{"compound": "gallium(III) phosphide", "system": "boron in an interstitial position (B_i)", "method": "DD-RSH-CAM", "remark": "a charge may not be stable; a lower state may be missing; a further charge may be stable; this method missed its lab check", "maximum stable charge state [e]": 3}
{"compound": "low-density non-crystalline InGaZnO4 (mass density 5.53 g/cm³)", "system": "Ga atom (bonded to 4 O; 3.78 Å from the defect) at interstitial H (charge +1; as a hydroxyl; nearest metals Ga at 2.3 Å, Zn at 2.4 Å, Zn at 2.5 Å, Zn at 2.5 Å and Ga at 2.9 Å)", "method": "r2SCAN meta-GGA", "remark": "not checked against measurements; a learned potential made the glass; without the cell's charged background, about 0.2 eV higher per unit of positive charge; with the core hole its sign may differ", "initial-state ΔBE(Ga 1s) vs. the Ga mean in the defect-free film [eV]": 0.05, "Ga 1s binding energy shift in the initial-state approximation, relative to the same atom without the defect [eV]": 0.02}
{"compound": "MgO", "space_group": "Fm-3m", "system": "Rh on Mg's site, charge 0, spin 1/2, about D4h symmetry, nucleus: Rh with 6 O at 2.12 to 2.28 Å, part of the defect and with the most spin", "method": "HSE06 hybrid DFT", "spin density integrated over the atom's Voronoi cell [electrons]": 0.780, "atomic s spin population ρs (PAW sphere) [electrons]": 0.003, "integrated p spin density inside the atomic PAW sphere [electrons]": -0.001, "atomic d spin population ρd (PAW sphere) [electrons]": 0.774}
{"compound": "monoclinic HfO2(-111) hydroxylated to 2.3 bridged and 2.3 terminal OH groups/nm²", "system": "C atom (bonded to 3 H and C; one of 4 alike) of intact adsorbed SiH2(NEt2)2, adsorbed at an areal density of 0.57/nm²", "method": "HSE06 ΔSCF on r2SCAN+rVV10 geometries", "remark": "its lab check passed, but had no case like this", "C 1s core-level binding energy (CLBE, from the surface's pre-adsorption vacuum level, aligned to one measured peak) [eV]": 289.50}
{"compound": "clean Cu2O(111)", "system": "C atom (in CH3Al; bonded to 3 H and Al) of reacted AlMe3 (split into CH3Al (on O), CH3 (on O) and CH3CuO (with CuO from the slab, with no bond to the surface)), adsorbed at an areal density of 0.81/nm²", "method": "r2SCAN ΔSCF on r2SCAN+rVV10 geometries", "remark": "its lab check passed, but had no case like this; another termination may be more stable; the surface is metastable, as it has a lower form; includes a rearrangement of the slab; other products may be lower", "C 1s core-level binding energy (CLBE, from the surface's pre-adsorption vacuum level, aligned to one measured peak) [eV]": 288.77}
{"compound": "adsorbed CFO on Ir(100)", "method": "r2SCAN+rVV10//rev-vdW-DF2", "remark": "the same calculation in rev-vdW-DF2 missed its lab check", "E_f (vs. H2O(g), CH4(g), HF(g), H2(g)) [eV]": 1.28}
{"compound": "Rh(111) (clean surface)", "system": "ordered monolayer of the sulfonic acid C6H6O3S (R-SO3H → RSO3* + ½ H2, R = phenyl), molecules packed at 4.02 per nm², 2 to a cell", "method": "r2SCAN+rVV10 on rev-vdW-DF2 geometries", "remark": "this kind of calculation missed its lab check; such changes were mostly too negative", "work function change upon coating [eV]": -2.63}
{"compound": "clean GaN(10-10)", "system": "Si atom (in C6H16NSi; bonded to 2 H and N, and to N of the surface) of reacted SiH3(NiPr2) (split into C6H16NSi (on Ga and N) and H (on Ga)), adsorbed at an areal density of 1.01/nm²", "method": "PBEsol ΔSCF on r2SCAN+rVV10 geometries", "remark": "not checked against measurements; other products may be lower", "shift in Si 2p3/2 binding energy from that of Si bonded to 3 H and N in SiH3(NiPr2) vapor [eV]": -0.14}
{"compound": "trimethylsilylated α-cristobalite SiO2(101) (2.4 OSiMe3/nm², 2.4 OH/nm²)", "system": "C atom (in a molecule with no bond to the surface; bonded to 2 O and C) of intact adsorbed EtCOOH, adsorbed at an areal density of 0.61/nm²", "method": "r2SCAN ΔSCF on r2SCAN+rVV10 geometries", "remark": "its lab check passed, but had no case like this; one of several forms of this termination; at best metastable, as a reacted form is lower; less sure, as electrons probably drifted into a level that the hole pulls down", "C 1s core-level binding energy (CLBE, from the surface's pre-adsorption vacuum level, aligned to one measured peak) [eV]": 293.96}
{"compound": "Al(N(CH3)2)2(acac) adsorbed on Al-terminated NiAl(100)", "system": "acac: acetylacetonate", "method": "detailed balance with unit sticking on optB88-vdW//rev-vdW-DF2", "remark": "the same calculation in rev-vdW-DF2 missed its lab check on binding energies", "log10 of the thermal desorption rate constant k_des in s⁻¹ at 200 °C": -23.4, "log10 of the thermal desorption rate constant k_des in s⁻¹ at 300 °C": -15.5, "log10 of the thermal desorption rate constant k_des in s⁻¹ at 400 °C": -10.0}
{"compound": "HfSiO4", "space_group": "I41/amd", "system": "B on Si's site next to F on O's site, charge +1, spin 1/2, about Cs symmetry, nucleus: O with 1 B at 1.43 Å and 2 Hf at 2.38 to 2.50 Å, with the most spin", "method": "HSE06 hybrid DFT", "¹⁷O principal hyperfine coupling constant (smallest in magnitude) [MHz]": 67.2, "intermediate-magnitude principal value of the ¹⁷O hyperfine tensor [MHz]": 69.2, "¹⁷O principal hyperfine coupling constant (largest in magnitude) [MHz]": -301, "core-polarization contribution to the ¹⁷O isotropic hyperfine coupling constant [MHz]": 104}
{"compound": "bimolecular gas-phase abstraction step Br + Sn(CH3)4 → Sn(CH2)(CH3)3 + HBr", "method": "PW6B95-D3(BJ)//ωB97X-D3(BJ)", "ΔrH(298 K) [kJ mol⁻¹]": 65.7}
{"compound": "elementary step RuCl4* + AlH3* → AlH3Cl* + RuCl3* on Al/Ru-terminated RuAl(110)", "method": "harmonic transition-state theory on optB88-vdW//rev-vdW-DF2", "remark": "the same calculation in rev-vdW-DF2 missed its lab check on barriers; only an estimate, as no saddle converged; further bonds break past the saddle", "base-10 logarithm of the per-site forward rate constant in s⁻¹ at 200 °C and unit coverages": 2.5, "base-10 logarithm of the per-site forward rate constant in s⁻¹ at 300 °C and unit coverages": 4.4, "base-10 logarithm of the per-site forward rate constant in s⁻¹ at 400 °C and unit coverages": 5.7, "log10 of the backward rate constant in site⁻¹ s⁻¹ at 300 °C and unit coverages": 10.1}
{"compound": "amorphous In-Ga-Zn oxide (In:Ga:Zn = 10:1:1)", "system": "In atom (bonded to 5 O; to 6 O without the defect; 1.91 Å from the defect) at an O vacancy with one H 3.1 Å away (charge -1; as H on metal; the missing O was bonded to 4 In; the metals nearest to the vacant site are In at 1.7 Å, In at 1.9 Å, In at 2.2 Å, In at 3.1 Å and In at 3.7 Å)", "method": "HSE06 on r2SCAN geometries", "remark": "such values missed their lab check, which had only other elements; a learned potential made the glass; it may ionize in a larger cell; metals trap two of the electrons, and in HSE06 such forms are almost never as stable as charge +1", "¹¹⁵In C_Q [MHz]": -259}
{"compound": "3C-silicon carbide", "system": "titanium atom occupying a carbon lattice site (Ti_C), charge state +1, 1 unpaired electron, off-center Ti, resembling a vacancy-interstitial pair, phonon-carrier scattering neglected, defect concentration 1×10²⁰ cm⁻³, 300 K, RTA", "method": "r2SCAN + T-matrix and Boltzmann transport", "remark": "this method missed its lab check on dopants that give free carriers; the defect's scattering is probably a little low; leaves out scattering by the defect's spin or reorientation; may not be converged in the phonon mesh", "phonon frequency at 50% cumulative lattice thermal conductivity [THz]": 1.9, "cutoff phonon mean free path for 50% accumulation of κ_lat [nm]": 4400}
{"compound": "Ge(111) surface with each topmost Ge atom bonded to one H atom", "system": "etch step (*Ge)GeH2Cl + HF(g) → *GeH + GeH2ClF(g) (HF breaking the last Ge-Ge back bond), 1.25 nm² supercell", "method": "transition-state theory on HSE06-D3(BJ)//r2SCAN+rVV10 with a CCSD(T) cluster correction", "remark": "r2SCAN+rVV10 missed its lab check on barriers", "log10 of the elementary-step rate per free surface site in s⁻¹ from the gas at p = 1 Torr and T = 25 °C": -30.4, "log10 of the elementary-step rate per free surface site in s⁻¹ from the gas at p = 1 Torr and T = 250 °C": -16.1, "log10 of the elementary-step rate per free surface site in s⁻¹ from the gas at p = 1 Torr and T = 600 °C": -8.4, "log₁₀ of the surface reaction rate constant k (s⁻¹) from the adsorbed state at 25 °C": -24.6, "log₁₀ of the surface reaction rate constant k (s⁻¹) from the adsorbed state at 250 °C": -8.9}
{"compound": "amorphous In2O3", "system": "H atom (neighbours In at 1.75 Å (which has 3 O), In at 2.23 Å (6 O); nearest O at 2.38 and 2.46 Å) at interstitial H (charge -1; as H on metal; nearest metals In at 1.7 Å, In at 2.2 Å, In at 2.6 Å, In at 2.8 Å and In at 2.9 Å)", "method": "LAK on r2SCAN geometries", "remark": "such values missed their lab check, which had only other elements; a learned potential made the glass; usually not the lowest form at this charge", "²H quadrupole coupling constant C_Q [MHz]": 0.065, "η (EFG)": 0.10}
{"compound": "transformation of Si(OH)3(Ge(GeH3)3) into SiF(OH)3 and GeH(GeH3)3 by reaction with HF under aqueous conditions", "system": "1 mol dm⁻³ in pure water, undissociated forms, no explicit solvent", "method": "ωB97M-V/SMD//B3LYP-D4", "remark": "checked against only a few measurements; the continuum hydrates HF too weakly", "ΔG_rxn at 25 °C [kJ mol⁻¹]": -135.3, "change in electronic energy on reaction [kJ mol⁻¹]": -117.1}
{"compound": "added Ni atom in a-Y2O3", "system": "q = +1, EF = Eg/2 above the VBM, average of the lowest-energy sites of all cells", "method": "DD-PBE0 on r2SCAN geometries", "remark": "not checked against measurements; a learned potential made the glass; the glass settled further in some cells", "E_sol vs. isolated Ni atom [eV]": -3.32}
{"compound": "silicon (space group Fd-3m) substitutionally doped with oxygen to 7.7×10²⁰ atoms/cm³ (1.56 atomic percent)", "system": "periodic impurities in the neutral charge state, lattice vectors from r2SCAN before doping, defect point group C2v, SOC off", "method": "TASK on r2SCAN geometries", "remark": "not checked against measurements", "ΔE of the lowest split CBM level (doped minus undoped) [eV]": 0.018, "unfolding weight of the lowest-energy CBM sublevel [%]": 81, "shift with doping of the next-to-lowest level of the split conduction band minimum (CBM) [eV]": 0.150, "unfolding weight of the second CBM sublevel in order of increasing energy [%]": 13}
{"compound": "Al(111) (clean surface)", "system": "ordered monolayer of the thiol C6HF5S (R-SH → RS* + ½ H2, R = pentafluorophenyl)", "method": "r2SCAN+rVV10 on rev-vdW-DF2 geometries", "remark": "not checked against measurements; a thicker slab binds a little more weakly; a small difference, which magnifies errors", "energy change per molecule added on taking the packing density from 2.90 to 3.63 per nm² (negative if energy is released) [eV]": -1.6, "energy change per molecule added on taking the packing density from 3.63 to 4.15 per nm² (negative if energy is released) [eV]": -0.6}
{"compound": "GeS2 glass", "system": "reaction Ge-S + H2S → Ge-SH + H-S of one molecule with one Ge-S bond, breaking one 2.15 Å bond, chosen for its low saddle-point energy, between an attacked Ge with 3 S ligands and a leaving S linking 2 Ge at an angle of 105°", "method": "r2SCAN on r2SCAN+rVV10 geometries", "remark": "the same calculation in r2SCAN+rVV10 missed its lab check on reaction energies; a learned potential made the glass; the attacked bond doesn't fully break", "ΔE_rxn (vs. free molecule + empty glass, negative = favourable) [eV]": -0.63}
{"compound": "zinc-blende GaAs", "space_group": "F-43m", "system": "Te on As's site next to a vacancy of As, net spin 1 μB at charge +1 and 0 μB at charge 0", "method": "r2SCAN meta-GGA", "remark": "one charge is never the lowest (negative U)", "offset ΔQ of the potential energy curve minima for charge states +1 and 0 [amu^½ Å]": 11.03, "largest atom displacement on changing charge state, +1/0 [Å]": 0.89}
{"compound": "F_O in amorphous In-Ga-Zn-O (In:Ga:Zn = 4:1:1)", "system": "first shell of the O site before the defect is introduced: Ga at 1.82 Å, In at 2.11 and 2.17 Å", "method": "HISS", "remark": "a learned potential made the glass; not checked against measurements; one site in one model", "Fermi level, counted upwards from the conduction band minimum, at which the ion takes two electrons and parts into a neutral O vacancy and a distant ion (charge +1) [eV]": 0.34}